compound; symmetry; method; heat of formation [eV atom⁻¹]
Hf₂GaC; R3m, rhombohedral; DFT (LDA); -0.79
Na2RuBr6; Fm-3m; DFT-r2SCAN; -1.04